[r2SCAN meta-GGA] Ra2NiPdH6 (I4/mmm): average volume per atom = 14.0 Å^3/atom
[HSE06 hybrid DFT] BaMg₂Bi₂ (#164): calculated band gap Eg = 1.12 eV
[r2SCAN+rVV10] Ra₂Pt₂I (#194): heat of formation = -1.16 eV/atom
[r2SCAN meta-GGA] CsTaO3 (Cmcm): heat of formation = -2.64 eV/atom
[r2SCAN+rVV10] wurtzite lithium bromide: magnetic moment per atom = 0.00 Bohr magnetons per atom
[r2SCAN+rVV10, from the optical spectrum] CsTlPo₄ (#123): Drude plasma energy ħω_p = 6.56 eV
[r2SCAN meta-GGA] LaThN₂Br (#156): heat of formation = -2.04 eV/atom
[DFT (PBEsol)] Pt₂ZrAl (#194): intrinsic (phonon-limited) resistivity along the easy transport direction at 300 K = 21.87 μΩ-cm, electrical resistivity anisotropy ratio (max/min) = 1.60, ρph(77 K) from Ziman's resistivity formula = 3.80 μΩ-cm, phonon-limited (1/ρ)(dρ/dT) at T = 300 K = 0.37 % per K, Drude scattering time τ at 300 K = 10.5 fs, DFT-PBEsol intraband plasma frequency = 4.33 eV
[r2SCAN, quasi-harmonic to first order] LaFe₄P₁₂ (#204): mean linear thermal expansion coefficient at 300 K from r2SCAN = 7.4 ppm/K, average linear thermal expansion coefficient from 300 to 1000 K calculated with r2SCAN = 8.6 ppm/K, average Grüneisen parameter at 300 K (r2SCAN) = 1.41, isochoric temperature derivative of pressure at 300 K from r2SCAN = 3.52 MPa/K
[anisotropic Eliashberg theory in PBEsol] Zr₂Sn (#129): Tc (aniso. Eliashberg) = 0.7 K
[r2SCAN+rVV10] CsNa₂P (#225): magnetic moment per atom = 0.00 Bohr magnetons per atom
[r2SCAN meta-GGA] ScIr₂In (#225): magnetic moment per atom = 0.00 Bohr magnetons per atom
[r2SCAN+rVV10] NaAgTe (P4/nmm): magnetic moment per atom = 0.00 Bohr magnetons per atom
[strained cells' levels (r2SCAN, without spin-orbit coupling)] PdPt₂S₆ (#14), temperature: 300, bands: hse06, carriers: holes, doping: 19: valence-band deformation potential = 1.2 eV
[r2SCAN meta-GGA] CaMg2Pt2 (I4/mmm): heat of formation = -0.84 eV/atom
[r2SCAN meta-GGA] TcSb2 (I4/mcm): average volume per atom = 20.2 Å^3/atom
[DFT (PBEsol)] LiBe₂P₂ (#164): ωln = 17.8 meV, defect-free London length λL = 57 nm, ξ0 (clean limit) = 108 nm, superconducting gap variation over the Fermi surface = 24 %, product λ⟨ω²⟩ of EPC constant and mean square phonon frequency = 826 meV²
[r2SCAN+rVV10] matlockite-type barium bromide fluoride (#129): magnetic moment per atom = 0.00 Bohr magnetons per atom
[r2SCAN meta-GGA] InTeCl (P3m1): electron band mass = 0.22 m_0
[r2SCAN meta-GGA] BaMg2Au2 (I4/mmm): calculated band gap Eg = 0.00 eV
[r2SCAN meta-GGA] lithium magnesium borate (#198): average volume per atom = 10.3 Å^3/atom
[HSE06 hybrid DFT] KBaP (#62): calculated smallest valence-to-conduction band separation at the same k-point = 1.69 eV
[r2SCAN meta-GGA] cadmium diphosphate (#12): magnetic moment per atom = 0.00 Bohr magnetons per atom
[r2SCAN meta-GGA] β-tantalum hemihydride: magnetic moment per atom = 0.00 Bohr magnetons per atom